Calculated properties

An O atom (bonded to 2 In and 1 Ga; 3.44 Å from the defect) at an O vacancy holding two H (charge +2; as one H on metal and a hydroxyl; the missing O was bonded to 2 In and 1 Zn; nearest metals In at 2.0 Å, Zn at 2.5 Å, Zn at 2.8 Å, Zn at 3.7 Å and Ga at 4.0 Å) in underdense amorphous InGaZnO$_{4}$ of density 4.75 g/cm³ was studied in HSE06 on r2SCAN geometries (remark: such values missed their lab check; a learned potential made the glass; includes a lasting rearrangement of the glass), where its ¹⁷O QCC (C_Q) equals 6.28 MHz.